[r²SCAN on HSE06 geometries] β-Si3N4, N-on-Si antisite defect, charge -2, spin 1/2, about C1 symmetry, nucleus: N with 2 N at 1.42 to 1.43 Å, part of the defect and with the most spin (remark: in a test radical the isotropic part was over 25% off the all-electron value): ¹⁴N Fermi contact hyperfine constant = 57.9 MHz, axial part b of the ¹⁴N hyperfine interaction (A∥ = a_iso + 2b) = 39.7 MHz